DFT results

Crystal	Space group	Case	Theory	Remark	Result
cubic S$_2$Ti	-	Ca dopant on a Ti site (Ca$_\text{Ti}$), 1 in 16	GFN1-xTB (tight binding)	-	computed electronic gap between occupied and empty levels 0.000 eV
BaIn2As2	P2/m	Ge substituting for As (site 2 of 4), 1 in 16	PBEsol	-	computed electronic gap between occupied and empty levels 0.000 eV
chalcopyrite MgSiP2	I-42d	Re substituting for Si, 1 in 8	GW (G₀W₀@r2SCAN)	-	computed electronic gap between occupied and empty levels 0.558 eV
F$_4$H$_4$O$_2$RbV	C2/c, no. 15	neutral native H interstitial (H$_\text{i}$), 24-atom cell	HSE06	-	computed electronic gap between occupied and empty levels 0.222 eV; total spin magnetic moment of the cell 5 μB; largest atomic spin magnetic moment 2.341 μB
K$_3$Na$_3$Pt$_3$SbTe$_5$	Cm, no. 8	close pair	PBEsol	-	computed electronic gap between occupied and empty levels 0.285 eV
FePTe	P2$_1$/c, no. 14	neutral vacant Te site (Va$_\text{Te}$), 36-atom cell	PBEsol	-	computed electronic gap between occupied and empty levels 0.113 eV
Ni$_4$O$_5$Zn	C2/m, no. 12	neutral vacant O site (Va$_\text{O}$) (next to 4 Ni and 2 Zn), 30-atom cell	HSE12s	not the ground state	computed electronic gap between occupied and empty levels 1.933 eV; total spin magnetic moment of the cell 24 μB; largest atomic spin magnetic moment 1.806 μB
MgO	-	Te dopant on a Mg site (Te$_\text{Mg}$), 1 in 27	vdW-DF3-opt1	-	computed electronic gap between occupied and empty levels 1.434 eV
O$_3$TiV	R-3, no. 148	N dopant on an O site (N$_\text{O}$), 1 in 24	HSE06	-	computed electronic gap between occupied and empty levels 0.782 eV; total spin magnetic moment of the cell 1 μB; largest atomic spin magnetic moment 2.412 μB
BBe$_2$F$_2$FrO$_3$	R32, no. 155	N dopant on an O site (N$_\text{O}$), 1 in 12	HSE12	-	computed electronic gap between occupied and empty levels 4.383 eV; total spin magnetic moment of the cell 1 μB; largest atomic spin magnetic moment 0.497 μB
Mo$_2$S$_3$Te$_5$W$_2$	P3m1, no. 156	Cl dopant on a S site (Cl$_\text{S}$) (site 3 of 3), 1 in 12	r2SCAN+rVV10	-	computed electronic gap between occupied and empty levels 0.000 eV
ordered InP$_{0.5}$Sb$_{0.5}$	Pm, no. 6	-	r2SCAN+D3(BJ)-ATM	-	computed electronic gap between occupied and empty levels 0.091 eV
PbSe$_2$Sn	P-1, no. 2	Bi dopant on a Se site (Bi$_\text{Se}$) (next to 2 Pb and 4 Sn), 1 in 12	HSE06	-	computed electronic gap between occupied and empty levels 0.000 eV
GaAl3N3P	Cm	neutral O interstitial, 32-atom cell	LDA	-	computed electronic gap between occupied and empty levels 0.037 eV
kesterite Cu2ZnSnSe4	I-4	Cl substituting for Se, 1 in 20	LDA	-	computed electronic gap between occupied and empty levels 0.000 eV
AsPRu	P2/m, no. 10	-	PBEsol	-	computed electronic gap between occupied and empty levels 0.163 eV
Ge$_4$SeSn$_2$Te$_5$	Pm, no. 6	Ga dopant on a Ge site (Ga$_\text{Ge}$) (next to 6 Te), 1 in 8	HSE06	-	computed electronic gap between occupied and empty levels 0.000 eV
Pb$_8$S$_5$SeTe$_2$	P2/m, no. 10	neutral Te on the S site (Te$_\text{S}$) (site 3 of 3), 32-atom cell	PBEsol	-	computed electronic gap between occupied and empty levels 0.028 eV
Al$_6$AsNP$_4$	Pm, no. 6	Si dopant on a P site (Si$_\text{P}$) (site 4 of 4), 1 in 8	r2SCAN	-	computed electronic gap between occupied and empty levels 0.000 eV
Al$_5$AsPSb$_3$	R3m, no. 160	Ge dopant on an Al site (Ge$_\text{Al}$) (next to 3 P and 1 Sb), 1 in 20	r2SCAN	doubtful: the moment doesn't fit the electron count, so bands are partly filled on this k-mesh	computed electronic gap between occupied and empty levels 0.000 eV
IrLi$_2$Na$_2$O$_4$	C2/m, no. 12	neutral vacant O site (Va$_\text{O}$) (3-fold site), 27-atom cell	HISS	-	computed electronic gap between occupied and empty levels 2.197 eV; total spin magnetic moment of the cell 3 μB; largest atomic spin magnetic moment 0.645 μB
Cd$_3$MgO$_6$Zn$_2$	Pm, no. 6	neutral vacant Cd site (Va$_\text{Cd}$) (site 3 of 3), 24-atom cell	HSE06	-	computed electronic gap between occupied and empty levels 1.128 eV; total spin magnetic moment of the cell 2 μB; largest atomic spin magnetic moment 0.670 μB
half-Heusler HfRhAs	F-43m	neutral Rh interstitial, 24-atom cell	r2SCAN	-	computed electronic gap between occupied and empty levels 0.000 eV
Al$_5$Mn	P-62m, no. 189	-	HISS	-	computed electronic gap between occupied and empty levels 0.037 eV